Calculated properties

compound, symmetry, method, result
VTa3, Cmcm, r2SCAN, nearest neighbours (Ta–V) 2.79 Å; nearest neighbours (Ta–Ta) 2.80 Å
InCu2BaS4, I-42m, r2SCAN, nearest neighbours (Cu–S) 2.40 Å; nearest neighbours (In–S) 2.48 Å; nearest neighbours (Ba–S) 3.11 Å
PtCuCl4, C2/c, r2SCAN+rVV10, nearest neighbours (Cu–Cl) 2.26 Å; nearest neighbours (Pt–Cl) 2.29 Å
InLa6Si2, Immm, r2SCAN, nearest neighbours (Si–Si) 2.38 Å; nearest neighbours (La–Si) 3.07 Å; nearest neighbours (La–In) 3.36 Å
AuLaOSe, P4bm, r2SCAN, nearest neighbours (La–O) 2.37 Å; nearest neighbours (Au–Se) 2.58 Å
PuInNa2Br6, R3, r2SCAN+U, nearest neighbours (Pu–Br) 2.90 Å; nearest neighbours (Na–Br) 2.93 Å; nearest neighbours (In–Br) 3.20 Å
IrNiFeTa, Pmmm, r2SCAN, nearest neighbours (Fe–Ir) 2.66 Å; nearest neighbours (Ta–Ni) 2.66 Å
K2Ni3PdF12, R-3m, r2SCAN+U, nearest neighbours (Pd–F) 1.92 Å; nearest neighbours (Ni–F) 1.96 Å; nearest neighbours (K–F) 2.77 Å
CrLa2CaO6, P-1, r2SCAN+U, nearest neighbours (Cr–O) 1.89 Å; nearest neighbours (Ca–O) 2.23 Å; nearest neighbours (La–O) 2.40 Å
PtCuSr2O6, P21/c, r2SCAN, nearest neighbours (Pt–O) 1.98 Å; nearest neighbours (Cu–O) 2.01 Å; nearest neighbours (Sr–O) 2.47 Å
Ga3NiCa3Si2, P-62m, r2SCAN, nearest neighbours (Ni–Ga) 2.67 Å; nearest neighbours (Ga–Si) 2.68 Å; nearest neighbours (Ca–Ni) 2.83 Å
Sc3Hf2Sb3, P63/mcm, r2SCAN, nearest neighbours (Sc–Sb) 2.86 Å; nearest neighbours (Hf–Hf) 2.89 Å